First-principles data

amorphous InGaZnO4 (cooled at 3 K/ps), Zn atom (bonded to 4 O at 1.89 to 2.07 Å), defect-free, quenched sample 2 by LAK on r²SCAN geometries (remark: such values missed their lab check; a learned potential made the glass) -> ⁶⁷Zn quadrupole coupling C_Q (eQV_zz/h) -23.0 MHz